DFT results

γ-InSe (R3m) with Br on 2% of the Se sites (3.4×10²⁰ cm⁻³), bulk layered crystal, periodic array of neutral dopants, site beside 3 In (in its layer's upper half, along z), at the undoped r2SCAN+rVV10 lattice, site symmetry 3m, no spin-orbit coupling
functional: r2SCAN on r2SCAN+rVV10 geometries
remark: not checked against measurements; another form is close in energy, and other methods may prefer it
free-electron-to-donor ratio n/ND: 1

α-Ga2O3:Hf (R-3c) with 1.56% of Ga replaced by Hf (6.5 × 10^20 cm^-3), periodic array of neutral dopants, at the undoped r2SCAN lattice, no spin-orbit coupling
functional: DFT (r2SCAN)
remark: not checked against measurements
free-electron-to-donor ratio n/ND: 1

MgZnO2:Ce (space group Pmc2₁) with Ce substituting 6.25% of Mg, [Ce_Mg] = 1.3×10²¹ cm⁻³, ordered alloy, periodic array of neutral dopants, at the undoped r2SCAN lattice, no spin-orbit coupling
functional: DFT (r2SCAN)
remark: not checked against measurements; one dopant per cell can't show mixed charge states; dopant states pin the Fermi level, so the carrier count is an estimate
free-electron-to-donor ratio n/ND: 0.85

InAs (F-43m) with Zr on 3.12% of the In sites (5.6×10²⁰ cm⁻³), periodic array of neutral dopants, at the undoped r2SCAN+rVV10 lattice, site symmetry 222, no spin-orbit coupling
functional: DFT (r2SCAN)
remark: not checked against measurements; another form is close in energy, and other methods may prefer it; one dopant per cell can't show mixed charge states; dopant states pin the Fermi level, so the carrier count is an estimate
free-electron-to-donor ratio n/ND: 0.16